DFT results

Rb2MgHgBr6 in C2/m
functional: hybrid DFT (HSE06)
theoretical direct band gap: 2.96 eV

Ba2InReO6 in Fm-3m
functional: DFT (r2SCAN)
heat of formation: -2.39 eV per atom